Simulation summary

1. SiGeCOS (Cc, monoclinic): GGA-PBE formation energy from the elements -0.5 eV per atom
2. HfSnO4 (Cmmm, orthorhombic), substitutional tungsten on the tin site, doped at 1 in 4, biaxially strained by +1.6% in the (100) plane (tetragonal {110}): revPBE (remark: doubtful: it includes the strain energy of another functional's geometry) substitutional energy 0.0 eV